According to ωB97M-V/SMD//B3LYP-D4 with no outer waters, [Ge(C2H3O2)(OH)4]⁻(aq) (trigonal bipyramidal, singlet, ligand bound by 1 carboxyl O; ligand, in any protonation state: acetate) has a Wiberg bond order from Ge to the ligand's carboxyl O of 0.33, a lowest Wiberg bond order from Ge to hydroxide of 0.65 and a highest Wiberg bond order from Ge to hydroxide of 0.76.

According to ωB97M-V/SMD//B3LYP-D4 with no outer waters, aqueous [Ge(C2O4)(OH)3(H2O)]⁻ (distorted octahedral, singlet, ligand bound by 2 carboxyl O; ligand, in any protonation state: oxalate) has a Wiberg bond order from Ge to the ligand's carboxyl O of 0.45, a lowest Wiberg bond order from Ge to hydroxide of 0.67, a highest Wiberg bond order from Ge to hydroxide of 0.68 and a Wiberg bond order from Ge to water of 0.22.